Formula	Symmetry	Functional	Remark	Bulk elastic modulus [GPa]
BaHSI	P6₃mc, #186	HSE06	-	18
Pt₆In₂N	Fm-3m, #225	PET-OMat-S (machine-learned potential)	doubtful: the cell is unstable against strain in DFT	183
Sn₂Ge₄Si₃C₃	Cm, #8	PET-OMat-S (machine-learned potential)	-	84
ScZrGa	I4mm, #107	HSE06	-	91
CaMgZnAl	F-43m, #216	LDA	-	51
Na₂HgGeTeSSe₂	P1, #1	PET-OMAD-S (machine-learned potential)	-	26
ZrPdAuSn	F-43m	HSE12s	-	144
Ba₂SrZn₃O₆	C2, #5	HSE06	-	93